DFT results

crystal & functional & remark & energy change on moving the defect from bulk IrAl to the boundary (negative if energetically favourable) [eV] \\
\hline
aluminum self-interstitial diffusing along the symmetrical Σ3 (111)[1$\bar{1}$0] tilt boundary in CsCl-structured IrAl & RPBE & not checked against measurements; the defect's lowest form includes an antisite, and might come apart & -7.46 \\